Simulation summary

| crystal | system | theory | remark | thermochemical threshold at 0 K [eV] |
|---|---|---|---|---|
| the gas-phase dissociative electron attachment e⁻ + Fe(CO)3(N2) → Fe(CO)3⁻ + N2 | - | PBE0-D3(BJ)//ωB97X-D3(BJ) | not checked against measurements; a ground state's spin is unsure | -0.90 |
| gas-phase EI fragmentation pathway PdF3 + e⁻ → PdF2 + F⁺ + 2e⁻ | - | PBE0-D3(BJ)//ωB97X-D3(BJ) | not checked against measurements; a ground state's spin is unsure | 19.28 |
| gas-phase ion-pair dissociation e⁻ + SeO2 → SeO⁺ + O⁻ + e⁻ | - | B2GP-PLYP-D3(BJ)//ωB97X-D3(BJ) | not checked against measurements | 12.59 |
| gas-phase dissociative electron attachment e⁻ + AsH2Ph → AsH2 + Ph⁻ | - | CCSD(T)//ωB97X-D3(BJ) | not checked against measurements | 1.99 |
| gas-phase dissociative ionization e⁻ + Zn(tBu) → Zn⁺ + tBu + 2 e⁻ | - | CCSD(T)//ωB97X-D3(BJ) | not checked against measurements | 9.81 |
| gas-phase dissociative ionization e⁻ + AlMe2(SiH3) → AlMe2⁺ + SiH3 + 2 e⁻ | - | r²SCAN-D4//ωB97X-D3(BJ) | not checked against measurements | 9.06 |
| gas-phase ion-pair dissociation e⁻ + WO2(OH)2 → WO(OH)2⁺ + O⁻ + e⁻ | - | CCSD(T)//ωB97X-D3(BJ) | not checked against measurements | 13.51 |
| the gas-phase ion-pair formation e⁻ + InHFCl → InHF⁺ + Cl⁻ + e⁻ | - | B2GP-PLYP-D3(BJ)//ωB97X-D3(BJ) | not checked against measurements | 8.04 |
| dissociative electron ionisation of isolated NSi2H6 (products: SiH3N, SiH3⁺, 2 e⁻) | parent molecule: disilylaminyl radical | B2GP-PLYP-D3(BJ)//ωB97X-D3(BJ) | not checked against measurements | 12.05 |
| reaction ZnBrI(g) + e⁻ → ZnBr⁻(g) + I(g) | - | CCSD(T)//ωB97X-D3(BJ) | not checked against measurements | 1.03 |
| reaction CH2(SiCl3)2(g) + e⁻ → SiCl3CH2⁺(g, rearranged) + SiCl3(g) + 2e⁻ | parent molecule: bis(trichlorosilyl)methane | B2GP-PLYP-D3(BJ)//ωB97X-D3(BJ) | not checked against measurements | 12.57 |
| gas-phase dissociative electron attachment e⁻ + Ca(allyl)2 → Ca(allyl)⁻ + allyl | - | B2GP-PLYP-D3(BJ)//ωB97X-D3(BJ) | not checked against measurements | 1.71 |
| gas-phase ion-pair formation e⁻ + Ru(EtCp)Et(CO) → RuEt(CO)⁺ (rearranged) + EtCp⁻ + e⁻ | - | ωB97M-V//ωB97X-D3(BJ) | not checked against measurements; a ground state's spin is unsure | 9.39 |
| e + SbF → Sb+ + F- + e (ion-pair production, gas phase) | - | CCSD(T)//ωB97X-D3(BJ) | not checked against measurements; an atom's spin-orbit lowering may be too small | 9.44 |
| dissociative ionization of gaseous CoF(CO)3 to CoF(CO)2⁺ + CO + 2e⁻ by electron impact | - | B2GP-PLYP-D3(BJ)//ωB97X-D3(BJ) | not checked against measurements; a ground state's spin is unsure; spin-contaminated | 9.60 |
| gas-phase dissociative electron attachment e⁻ + ZnCl(NMe2) → ZnCl + NMe2⁻ | - | ωB97M-V//ωB97X-D3(BJ) | not checked against measurements | 2.35 |
| Br⁻ production by DEA to gas-phase SF5Br with SF5 as the neutral fragment | - | r²SCAN-D4//ωB97X-D3(BJ) | not checked against measurements | -1.55 |
| Cl⁻ production by DEA to gas-phase BCl(OH)2 with B(OH)2 as the neutral fragment | - | r²SCAN-D4//ωB97X-D3(BJ) | not checked against measurements | 1.53 |
| the gas-phase dissociative ionization e⁻ + SiH2ClI → SiHClI + H⁺ + 2 e⁻ | - | B2GP-PLYP-D3(BJ)//ωB97X-D3(BJ) | not checked against measurements | 17.26 |
| the gas-phase ion-pair formation e⁻ + VI → V⁺ + I⁻ + e⁻ | - | r²SCAN-D4//ωB97X-D3(BJ) | not checked against measurements | 6.98 |
| the gas-phase dissociative ionization e⁻ + HfCp(NMe2)3 → Hf(NMe2)3 + Cp⁺ + 2 e⁻ | - | B2GP-PLYP-D3(BJ)//ωB97X-D3(BJ) | not checked against measurements | 12.70 |
| gas-phase dissociative electron attachment e⁻ + SnH2Ph → SnHPh⁻ + H | - | ωB97M-V//ωB97X-D3(BJ) | not checked against measurements | 0.73 |
| gas-phase dissociative ionization e⁻ + NiMe2 → NiMe⁺ + CH3 + 2 e⁻ | - | ωB97M-V//ωB97X-D3(BJ) | not checked against measurements; a ground state's spin is unsure | 9.90 |
| electron-attachment-induced dissociation of gaseous LaO into O⁻ and a neutral lanthanum atom | - | CCSD(T)//ωB97X-D3(BJ) | not checked against measurements; includes a large, rough spin-orbit shift; spin-contaminated; an atom's spin-orbit lowering may be too small | 6.53 |
| reaction GeHBr3(g) + e⁻ → GeBr3⁻(g) + H(g) | - | PBE0-D3(BJ)//ωB97X-D3(BJ) | not checked against measurements | -0.74 |
| SnH2(SiH3)⁺ formation from gas-phase SnH3(SiH3) (e⁻ + SnH3(SiH3) → SnH2(SiH3)⁺ + H + 2e⁻) | - | r²SCAN-D4//ωB97X-D3(BJ) | not checked against measurements | 10.34 |
| the gas-phase ion-pair formation e⁻ + Ru(acac)2(CO) → Ru(acac)(CO)⁺ + acac⁻ + e⁻ | acac: acetylacetonato | r²SCAN-D4//ωB97X-D3(BJ) | not checked against measurements | 8.25 |
| gas-phase ion-pair formation e⁻ + AlEt2 → AlEt⁺ + C2H5⁻ + e⁻ | - | ωB97M-V//ωB97X-D3(BJ) | not checked against measurements | 9.21 |
| gas-phase dissociative electron attachment e⁻ + YMe2(OH) → YMe2⁻ + OH | - | r²SCAN-D4//ωB97X-D3(BJ) | not checked against measurements | 4.52 |
| the gas-phase ion-pair formation e⁻ + RuOF4 → RuF4⁻ + O⁺ + e⁻ | - | CCSD(T)//ωB97X-D3(BJ) | not checked against measurements; a large triples correction | 12.54 |
| gas-phase dissociative ionization e⁻ + SnMe3Br → SnMe3⁺ + Br + 2 e⁻ | - | CCSD(T)//ωB97X-D3(BJ) | not checked against measurements | 10.07 |
| reaction MoSF2(g) + e⁻ → MoF2⁻(g) + S(g) | - | B2GP-PLYP-D3(BJ)//ωB97X-D3(BJ) | not checked against measurements; spin-contaminated; a ground state's spin is unsure | 3.32 |